{"formula": "gaseous AlMe(OiPr)⁺", "case": "singlet, cation of: isopropoxo(methyl)aluminium", "xc": "ωB97X-D3(BJ)", "zero-point energy correction [eV]": 3.689}